First-principles data

1. Na2LiRh3O6 [C2/m]: r2SCAN (remark: doubtful) hole mass (harmonic mean over directions) 3.745 m_e
2. moncheite (PtTe₂), neutral Te_Pt center, supercell size: 27 atoms: r²SCAN+D3(BJ) mean outward shift of the defect site's first shell of neighbours 0.248 Å, largest shift of a host atom 0.249 Å
3. LaAgOS [P4/nmm], (100) surface, 8.2 Å film: PBE+D3(BJ) (remark: doubtful: it includes the strain energy of another functional's geometry) surface energy 1.1 J/m2
4. Mo₂SeTe₃ [P3m1, #156], neutral V_Te center (site 1 of 3), supercell size: 24 atoms: r²SCAN+rVV10 mean outward shift of the defect site's first shell of neighbours -0.086 Å, largest shift of a host atom 0.108 Å
5. Ga2BP3 [Pm]: PBE volume 17 Å³/atom
6. Bi₂O₂Se [I4/mmm, #139], (101)-oriented surface, 7.4 Å slab: r²SCAN+rVV10 (remark: doubtful: it includes the strain energy of another functional's geometry) surface energy 0.6 J/m2
7. Zr3CN2 [I4/mmm], (001) surface, 13.8 Å film: PET-MAD-S 1.6 (machine-learned potential) surface energy 1.3 J/m2
8. Co₂CSe [Pmn2₁, #31], (100)-oriented surface, 8.3 Å slab: PBE density of states within about 0.2 eV of the Fermi level 0.523 states/eV per atom
9. SiGe₄C [Cm, #8]: PBEsol formation energy 0.4 eV/atom
10. SnSi₂CGe₂ [P3m1, #156], Bi_Ge center (3-fold site), biaxially strained by -2% in the ordered crystal's own (0001) plane, 1 out of 8: PBEsol lattice constant a 3.716 Å, lattice constant c 9.576 Å, mean distance from the doped site to its 3 nearest neighbours 2.567 Å, change in volume per atom 1.820 %
11. yavapaiite-type BaMoP₂O₈: MS2 magnetic moment 0.2 μB/atom
12. ScInN₂ [P4/mmm, #123]: GW (G0W0 from PBE) theoretical band gap 1.0 eV